Compound & Case & Theory & Remark & Interatomic distance between bonded Ru and H atoms [Å] & Smallest bond length d(Ru–Ru) [Å] & Length of the longest ruthenium–ruthenium bond [Å] \\
\hline
Ru(0001), with a quarter layer of O in hcp hollows (2×2) & surface Ru atom (bonded to H and 9 Ru; 1.2 Å below the adsorbate-free surface's top heavy atom) beside reacted Sn(NMe2)4 (split into C6H18N3Sn (on Ru) and C2H6N (on Ru)), coverage 0.99 per nm² & r2SCAN+rVV10 & other products may be lower & 1.98 & 2.57 & 2.71 \\